Calculated properties

Q: What does harmonic transition-state theory on RPBE//rev-vdW-DF2 give for the reaction Ru(acac)3* → Ru(CH3C(O)CHC(CH2)O)(acac)2* + H* on Ru(0001) precovered with 0.6 acac per nm² (1.59 nm² cell, acac: acetylacetonate) (remark: any barrier to entering the layer is left out; may be too fast, as any rise to the separated fragments isn't counted)?
A: The log10 of the reactive sticking probability at 300 °C, assuming no blocking by the layer is -22.2.

Task: estimate the harmonic transition-state theory on rev-vdW-DF2 result for the reaction Mo(C6H6)2* → Mo(cyclo[CCHCHCHCHCH])(C6H6)* + H* on Mo(110) precovered with 4.6 O per nm² (periodic surface cell of 1.75 square nanometres) (remark: this method missed its lab check on clean surfaces' barriers; any barrier to entering the layer is left out; may be too fast, as any rise to the separated fragments isn't counted).
Answer: log10 of the reactive sticking probability at 300 °C, assuming no blocking by the layer 0.0

Q: What does harmonic transition-state theory on rev-vdW-DF2 give for the reaction Rh(acac)3* → Rh(CH3C(O)CHC(CH2)O)(acac)2* + H* on Rh(111) precovered with 3.8 CO per nm² (1.57 nm² cell, acac: acetylacetonate) (remark: this method missed its lab check on clean surfaces' barriers; the barrier may be too high, as the path starts above the reactants' lowest state; any barrier to entering the layer is left out; may be too fast, as any rise to the separated fragments isn't counted)?
A: The log10 of the reactive sticking probability at 300 °C, assuming no blocking by the layer is 0.0.